Computed values

With DFT-PBEsol, we obtain for PbRuO3 [I4/mcm, #140] (remark: doubtful) a mean atomic volume of 12.1 Å^3/atom.